First-principles data

compound	symmetry	case	functional	remark	result
Si (silicon)	-	(Na_i + Al_Si) complex, in the q = 0 charge state	r2SCAN	such values missed their lab check; one k-point can split like atoms by about 0.3 eV; the frozen core may make Si's shifts 10 to 20% too large	initial-state Si 2p core-level shift (CLS) in binding energy vs. pristine bulk, mean over 3 atoms 2.3 Å from the defect centre -0.40 eV; initial-state Si 2p core-level shift (CLS) in binding energy vs. pristine bulk, mean over 3 atoms 3.2 Å from the defect centre 0.21 eV; Si 2p XPS binding energy shift from the pristine host (initial-state approximation, one atom 3.6 Å away from the defect center) -0.56 eV; initial-state Si 2p core-level shift (CLS) in binding energy vs. pristine bulk, mean over 3 atoms 3.7 Å from the defect centre 0.18 eV; Si 2p XPS binding energy shift from the pristine host (initial-state approximation, one atom 4.0 Å away from the defect center) -0.07 eV; initial-state Si 2p core-level shift (CLS) in binding energy vs. pristine bulk, mean over 3 atoms 4.8 Å from the defect centre -0.08 eV
4H-silicon carbide	P6_3mc	(V_C + N_C) complex, 4H structure, net charge +1, on one carbon site having 4 silicon atoms 1.89 Å away and another having 4 between 1.88 and 1.90 Å away	r2SCAN	such values missed their lab check; the frozen core may make Si's shifts 10 to 20% too large	Si 2p XPS binding energy shift from the pristine host (initial-state approximation, one atom 1.0 Å away from the defect center) 1.01 eV; Si 2p XPS binding energy shift from the pristine host (initial-state approximation, one atom 2.3 Å away from the defect center) 0.77 eV; Si 2p XPS binding energy shift from the pristine host (initial-state approximation, one atom 2.4 Å away from the defect center) 1.05 eV; Si 2p XPS binding energy shift from the pristine host (initial-state approximation, one atom 2.5 Å away from the defect center) 0.97 eV; Si 2p XPS binding energy shift from the pristine host (initial-state approximation, one atom 2.6 Å away from the defect center) 0.59 eV; initial-state Si 2p core-level binding-energy shift relative to the perfect crystal (single atom 3.3 Å from the defect center, lower value of the 2 inequivalent sites at that distance) 0.43 eV